Simulation summary

Crystal & Symmetry & System & Method & Bader charge on Sc for defect charge state q = 0 [e] & Bader charge on Sc for defect charge state q = -2 [e] \\
\hline
orthorhombic Ta2Bi2SrO9 & Cmc2_1 & Sc-on-Ta substitution (ScTa) & r2SCAN meta-GGA & 2.08 & 2.12 \\